Relaxed structures from a DFT study of SiHCl2 adsorbed on Rh(100)

They can include metastable forms and reference structures, such as a clean host or a free molecule. Learned potentials proposed many of the starting structures, and made any amorphous part.

A slab (Cl2HRh80Si), relaxed in rev-vdW-DF2 with the first 48 atoms held:
84
Lattice="10.7803 0 0 0 10.7803 0 0 0 25" pbc="T T F"
Rh 0 0 6
Rh 2.695 0 6
Rh 5.39 0 6
Rh 8.085 0 6
Rh 0 2.695 6
Rh 2.695 2.695 6
Rh 5.39 2.695 6
Rh 8.085 2.695 6
Rh 0 5.39 6
Rh 2.695 5.39 6
Rh 5.39 5.39 6
Rh 8.085 5.39 6
Rh 0 8.085 6
Rh 2.695 8.085 6
Rh 5.39 8.085 6
Rh 8.085 8.085 6
Rh 1.347 1.347 7.906
Rh 4.043 1.347 7.906
Rh 6.738 1.347 7.906
Rh 9.433 1.347 7.906
Rh 1.347 4.043 7.906
Rh 4.043 4.043 7.906
Rh 6.738 4.043 7.906
Rh 9.433 4.043 7.906
Rh 1.347 6.738 7.906
Rh 4.043 6.738 7.906
Rh 6.738 6.738 7.906
Rh 9.433 6.738 7.906
Rh 1.347 9.433 7.906
Rh 4.043 9.433 7.906
Rh 6.738 9.433 7.906
Rh 9.433 9.433 7.906
Rh 0 0 9.811
Rh 2.695 0 9.811
Rh 5.39 0 9.811
Rh 8.085 0 9.811
Rh 0 2.695 9.811
Rh 2.695 2.695 9.811
Rh 5.39 2.695 9.811
Rh 8.085 2.695 9.811
Rh 0 5.39 9.811
Rh 2.695 5.39 9.811
Rh 5.39 5.39 9.811
Rh 8.085 5.39 9.811
Rh 0 8.085 9.811
Rh 2.695 8.085 9.811
Rh 5.39 8.085 9.811
Rh 8.085 8.085 9.811
Rh 1.352 1.349 11.726
Rh 4.041 1.345 11.731
Rh 9.447 1.343 11.745
Rh 6.728 1.356 11.717
Rh 1.351 4.042 11.721
Rh 4.046 4.042 11.724
Rh 6.738 4.043 11.729
Rh 9.432 4.035 11.727
Rh 1.342 6.743 11.729
Rh 4.045 6.735 11.723
Rh 6.745 6.742 11.735
Rh 9.431 6.74 11.739
Rh 1.336 9.431 11.747
Rh 4.039 9.435 11.728
Rh 6.744 9.417 11.733
Rh 9.448 9.436 11.764
Rh 2.712 0.003 13.547
Rh 5.39 0.002 13.548
Rh 0.007 2.72 13.549
Rh 0.007 5.373 13.542
Rh 8.084 5.372 13.546
Rh 8.054 0.014 13.582
Rh 2.697 2.699 13.551
Rh 5.388 2.694 13.553
Rh 8.079 2.694 13.553
Rh 2.698 5.388 13.552
Rh 5.388 5.389 13.554
Rh 0.063 8.041 13.613
Rh 2.713 8.079 13.552
Rh 5.365 8.083 13.552
Rh 8.023 8.07 13.62
Rh 0.009 0.006 13.695
Si 9.156 10.293 15.504
Cl 9.463 8.085 15.742
Cl 0.415 0.203 16.131
H 8.5 10.54 16.824

A slab (Cl2HRh80Si), relaxed in rev-vdW-DF2 with the first 48 atoms held:
84
Lattice="10.7803 0 0 0 10.7803 0 0 0 25" pbc="T T F"
Rh 0 0 6
Rh 2.695 0 6
Rh 5.39 0 6
Rh 8.085 0 6
Rh 0 2.695 6
Rh 2.695 2.695 6
Rh 5.39 2.695 6
Rh 8.085 2.695 6
Rh 0 5.39 6
Rh 2.695 5.39 6
Rh 5.39 5.39 6
Rh 8.085 5.39 6
Rh 0 8.085 6
Rh 2.695 8.085 6
Rh 5.39 8.085 6
Rh 8.085 8.085 6
Rh 1.347 1.347 7.906
Rh 4.043 1.347 7.906
Rh 6.738 1.347 7.906
Rh 9.433 1.347 7.906
Rh 1.347 4.043 7.906
Rh 4.043 4.043 7.906
Rh 6.738 4.043 7.906
Rh 9.433 4.043 7.906
Rh 1.347 6.738 7.906
Rh 4.043 6.738 7.906
Rh 6.738 6.738 7.906
Rh 9.433 6.738 7.906
Rh 1.347 9.433 7.906
Rh 4.043 9.433 7.906
Rh 6.738 9.433 7.906
Rh 9.433 9.433 7.906
Rh 0 0 9.811
Rh 2.695 0 9.811
Rh 5.39 0 9.811
Rh 8.085 0 9.811
Rh 0 2.695 9.811
Rh 2.695 2.695 9.811
Rh 5.39 2.695 9.811
Rh 8.085 2.695 9.811
Rh 0 5.39 9.811
Rh 2.695 5.39 9.811
Rh 5.39 5.39 9.811
Rh 8.085 5.39 9.811
Rh 0 8.085 9.811
Rh 2.695 8.085 9.811
Rh 5.39 8.085 9.811
Rh 8.085 8.085 9.811
Rh 4.04 1.349 11.731
Rh 6.737 1.344 11.724
Rh 9.43 1.345 11.723
Rh 1.35 1.352 11.728
Rh 4.045 4.038 11.726
Rh 6.737 4.039 11.721
Rh 9.438 4.048 11.729
Rh 1.346 4.054 11.747
Rh 4.037 6.723 11.745
Rh 6.73 6.738 11.727
Rh 9.436 6.739 11.739
Rh 1.332 9.427 11.733
Rh 4.051 9.443 11.717
Rh 6.738 9.433 11.729
Rh 9.437 9.425 11.736
Rh 1.351 6.723 11.764
Rh 2.697 0 13.548
Rh 2.698 2.678 13.547
Rh 5.415 5.383 13.549
Rh 8.069 5.383 13.542
Rh 8.067 8.087 13.546
Rh 5.39 0.002 13.553
Rh 8.084 0.002 13.554
Rh 10.778 0.025 13.552
Rh 5.394 2.693 13.551
Rh 8.083 2.692 13.552
Rh 10.774 2.677 13.552
Rh 10.736 5.327 13.612
Rh 2.709 8.117 13.582
Rh 5.389 8.091 13.553
Rh 10.766 8.148 13.62
Rh 2.702 5.381 13.695
Si 2.208 7.011 15.503
Cl 0 6.708 15.742
Cl 2.89 4.967 16.128
H 2.46 7.665 16.823

A slab (Cl2HRh80Si), relaxed in rev-vdW-DF2 with the first 48 atoms held:
84
Lattice="10.7803 0 0 0 10.7803 0 0 0 25" pbc="T T F"
Rh 0 0 6
Rh 2.695 0 6
Rh 5.39 0 6
Rh 8.085 0 6
Rh 0 2.695 6
Rh 2.695 2.695 6
Rh 5.39 2.695 6
Rh 8.085 2.695 6
Rh 0 5.39 6
Rh 2.695 5.39 6
Rh 5.39 5.39 6
Rh 8.085 5.39 6
Rh 0 8.085 6
Rh 2.695 8.085 6
Rh 5.39 8.085 6
Rh 8.085 8.085 6
Rh 1.347 1.347 7.906
Rh 4.043 1.347 7.906
Rh 6.738 1.347 7.906
Rh 9.433 1.347 7.906
Rh 1.347 4.043 7.906
Rh 4.043 4.043 7.906
Rh 6.738 4.043 7.906
Rh 9.433 4.043 7.906
Rh 1.347 6.738 7.906
Rh 4.043 6.738 7.906
Rh 6.738 6.738 7.906
Rh 9.433 6.738 7.906
Rh 1.347 9.433 7.906
Rh 4.043 9.433 7.906
Rh 6.738 9.433 7.906
Rh 9.433 9.433 7.906
Rh 0 0 9.811
Rh 2.695 0 9.811
Rh 5.39 0 9.811
Rh 8.085 0 9.811
Rh 0 2.695 9.811
Rh 2.695 2.695 9.811
Rh 5.39 2.695 9.811
Rh 8.085 2.695 9.811
Rh 0 5.39 9.811
Rh 2.695 5.39 9.811
Rh 5.39 5.39 9.811
Rh 8.085 5.39 9.811
Rh 0 8.085 9.811
Rh 2.695 8.085 9.811
Rh 5.39 8.085 9.811
Rh 8.085 8.085 9.811
Rh 1.342 1.344 11.725
Rh 4.041 1.346 11.722
Rh 6.743 1.353 11.74
Rh 9.426 1.353 11.743
Rh 1.345 4.045 11.732
Rh 4.048 4.048 11.74
Rh 6.73 4.035 11.749
Rh 9.43 4.028 11.739
Rh 1.35 6.736 11.734
Rh 4.049 6.731 11.743
Rh 6.723 6.735 11.739
Rh 9.44 6.744 11.721
Rh 1.346 9.431 11.727
Rh 4.039 9.427 11.725
Rh 6.74 9.43 11.732
Rh 9.431 9.435 11.734
Rh 2.691 2.691 13.549
Rh 5.361 2.666 13.546
Rh 5.386 10.776 13.549
Rh 2.695 0 13.554
Rh 0.022 2.692 13.554
Rh 8.095 2.686 13.647
Rh 2.684 5.388 13.551
Rh 5.381 5.4 13.647
Rh 8.101 5.406 13.591
Rh 10.776 5.393 13.553
Rh 0.001 8.086 13.556
Rh 2.693 8.087 13.555
Rh 5.386 8.107 13.554
Rh 8.088 8.081 13.553
Rh 0.002 10.779 13.555
Rh 8.083 10.769 13.551
Si 7.6 4.906 15.712
Cl 7.842 2.782 16.129
Cl 5.476 5.146 16.129
H 8.188 5.494 16.951
